DFT-r2SCAN predicts that tetragonal TiTaNiAu (space group P4mm) has a L* (CIELAB colour) of 80, a CIE 1976 a* coordinate of 0.00, a b* value of 0.00 and a chroma C* of 0.00.
DFT-r2SCAN predicts that tetragonal Ca$_3$Y$_5$ (space group P4/mmm) has a L* (CIELAB colour) of 79, a CIE 1976 a* coordinate of 1, a b* value of 5 and a chroma C* of 5.
DFT-r2SCAN predicts that Ba2In2Ge (space group C2/m) has a L* (CIELAB colour) of 72, a CIE 1976 a* coordinate of 0.00, a b* value of 1 and a chroma C* of 1.
DFT-r2SCAN gives orthorhombic Sc$_4$Se$_3$S (space group Cmmm) a L* (CIELAB colour) of 75, a CIE 1976 a* coordinate of -3, a b* value of 54 and a chroma C* of 54.
DFT-r2SCAN gives LaYGa2 (space group Fm-3m) a L* (CIELAB colour) of 84, a CIE 1976 a* coordinate of 0.00, a b* value of 1 and a chroma C* of 1.
DFT-r2SCAN gives Ba2Zn5Ge (space group Cmcm) a L* (CIELAB colour) of 81, a CIE 1976 a* coordinate of 4, a b* value of 9 and a chroma C* of 9.
DFT-r2SCAN gives Mg2Pt3Al (space group Cmmm) a L* (CIELAB colour) of 80, a CIE 1976 a* coordinate of 3, a b* value of 1 and a chroma C* of 3.
DFT-r2SCAN predicts that Hf2MnSi2 (space group P4/mbm) has a L* (CIELAB colour) of 74, a CIE 1976 a* coordinate of 3, a b* value of 3 and a chroma C* of 4.
DFT-r2SCAN predicts that YAu (space group Pnma) has a L* (CIELAB colour) of 77, a CIE 1976 a* coordinate of 0.00, a b* value of 8 and a chroma C* of 8.
DFT-r2SCAN gives tetragonal SrIrCuSi$_2$ (space group I$\bar{4}$m2) a L* (CIELAB colour) of 69, a CIE 1976 a* coordinate of 17, a b* value of 9 and a chroma C* of 19.
DFT-r2SCAN gives hexagonal Sc$_2$Al (space group P6$_3$/mmc) a L* (CIELAB colour) of 73, a CIE 1976 a* coordinate of 3, a b* value of 3 and a chroma C* of 4.
r2SCAN+rVV10 gives CaFeB (space group P4/nmm) a L* (CIELAB colour) of 66, a CIE 1976 a* coordinate of 0.00, a b* value of -1 and a chroma C* of 1.
DFT-r2SCAN predicts that monoclinic La$_2$RhAuZn (space group P2$_1$/m) has a L* (CIELAB colour) of 75, a CIE 1976 a* coordinate of 1, a b* value of 0.00 and a chroma C* of 1.
DFT-r2SCAN predicts that Y2MgPd3Ge4 (space group P-4m2) has a L* (CIELAB colour) of 75, a CIE 1976 a* coordinate of 0.00, a b* value of 3 and a chroma C* of 3.
DFT-r2SCAN gives hexagonal SrNiCu (space group P$\bar{6}$m2) a L* (CIELAB colour) of 76, a CIE 1976 a* coordinate of -1, a b* value of -3 and a chroma C* of 4.
DFT-r2SCAN gives Ba3Ag2In4 (space group C2/m) a L* (CIELAB colour) of 78, a CIE 1976 a* coordinate of 1, a b* value of 4 and a chroma C* of 4.
DFT-r2SCAN gives Ir6Zn5Ga (space group Immm) a L* (CIELAB colour) of 68, a CIE 1976 a* coordinate of -1, a b* value of -8 and a chroma C* of 8.
DFT-r2SCAN predicts that orthorhombic CaLaRhPd (space group Amm2) has a L* (CIELAB colour) of 77, a CIE 1976 a* coordinate of -1, a b* value of 0.00 and a chroma C* of 1.
DFT-r2SCAN predicts that orthorhombic Mg$_6$Zn$_5$Sn (space group Immm) has a L* (CIELAB colour) of 90, a CIE 1976 a* coordinate of -1, a b* value of -3 and a chroma C* of 4.
DFT-r2SCAN gives hexagonal YNb$_2$B$_6$ (space group P6/mmm) a L* (CIELAB colour) of 76, a CIE 1976 a* coordinate of -1, a b* value of 3 and a chroma C* of 3.
DFT-r2SCAN gives Ni5InAl4 (space group P4/mmm) a L* (CIELAB colour) of 70, a CIE 1976 a* coordinate of -6, a b* value of -9 and a chroma C* of 10.
DFT-r2SCAN predicts that Sr2Pd4PtSb3 (space group P-4m2) has a L* (CIELAB colour) of 79, a CIE 1976 a* coordinate of -2, a b* value of 16 and a chroma C* of 16.
DFT-r2SCAN predicts that hexagonal Ca$_2$Pd$_6$P$_3$ (space group P$\bar{6}$2m) has a L* (CIELAB colour) of 77, a CIE 1976 a* coordinate of 0.00, a b* value of -1 and a chroma C* of 1.
DFT-r2SCAN gives Mg2InGa8 (space group P4/mmm) a L* (CIELAB colour) of 94, a CIE 1976 a* coordinate of 0.00, a b* value of 0.00 and a chroma C* of 0.00.